DFT results

[r²SCAN] pyrochlore bismuth platinate: ΔHf = -0.98 eV/atom